| crystal | space group | functional | result |
|---|---|---|---|
| Cu2ZnSnTe2Se2 | C2 | HSE06 with spin-orbit coupling | ΔEg (smallest vertical gap minus band gap, HSE06 with SOC) 0.00 eV; SOC-induced band gap narrowing (HSE06) 0.15 eV |
| Bi2AsS | R-3m, no. 166 | r2SCAN+rVV10 | net magnetization 0.00 μB per atom |